First-principles data

SCAN+rVV10 gives TaMnO2F4 (space group P4/mmm) (superlattice with 1/1 periodicity) a magnetic moment of 0.48 μB per atom.
v2-sregTM predicts that Co3Ru3Al5Ge (space group Cmmm) (superlattice with 2/2 periodicity) has a magnetic moment of 0.06 μB per atom.
DFT-HSE06 gives Eu2HFCl2 (space group P2_1/m) (superlattice with 2/2 periodicity) a magnetic moment of 2.33 μB per atom.
DFT (LDA) predicts that MnCoSi (space group Pnma) has a magnetic moment of 1.00 μB per atom.
DFT-HSE06 predicts that SnMoO4 (space group I4_1md) has a magnetic moment of 0.33 μB per atom.
DFT-PBEsol predicts that Cu3FeSe2S2 (space group P-42m) (2 + 2 superlattice) has a magnetic moment of 0.38 μB per atom.
DFT-r2SCAN predicts that B19 TiAu (space group Pmma) has a magnetic moment of 0.57 μB per atom.
DFT-PBEsol predicts that VCrPt2 (space group P4/mmm) (superlattice with 3/3 periodicity) has a magnetic moment of 0.20 μB per atom.